Simulation summary

r²SCAN gives TiNiH in P4/mmm a calculated density of 6.23 g/cm^3, a formation energy ΔE<sub>cp</sub> relative to the most competing phases of 129 meV/atom, an atomization energy per atom of 4.26 eV atom⁻¹ and a DOS at the Fermi level of 0.46 per eV per atom.
r²SCAN gives Ca<sub>2</sub>InS<sub>2</sub>Br<sub>3</sub> in C2/m a calculated density of 3.44 g/cm^3, a formation energy ΔE<sub>cp</sub> relative to the most competing phases of 88 meV/atom and an atomization energy per atom of 3.82 eV atom⁻¹.
r²SCAN predicts that CrFeAs<sub>4</sub> in P2/m has a calculated density of 6.86 g/cm^3, a formation energy ΔE<sub>cp</sub> relative to the most competing phases of 28 meV/atom, an atomization energy per atom of 3.45 eV atom⁻¹ and a DOS at the Fermi level of 0.36 per eV per atom.
rev-vdW-DF2 gives Hg2BeI2Br4 in C222 a calculated density of 5.32 g/cm^3.
r2SCAN+rVV10 predicts that KZnAs in P-6m2 has a calculated density of 3.84 g/cm^3, a formation energy ΔE<sub>cp</sub> relative to the most competing phases of 10 meV/atom and an atomization energy per atom of 2.47 eV atom⁻¹.
r²SCAN gives Sr<sub>2</sub>CaPN in Ima2 a calculated density of 3.59 g/cm^3 and an atomization energy per atom of 3.86 eV atom⁻¹.
r²SCAN gives LiRhPdSn in F-43m a calculated density of 9.29 g/cm^3, an atomization energy per atom of 4.20 eV atom⁻¹ and a DOS at the Fermi level of 0.483 per eV per atom.
r²SCAN gives BiHgSn<sub>2</sub>F<sub>4</sub> in P-1 a calculated density of 6.82 g/cm^3, a formation energy ΔE<sub>cp</sub> relative to the most competing phases of 70 meV/atom and an atomization energy per atom of 3.33 eV atom⁻¹.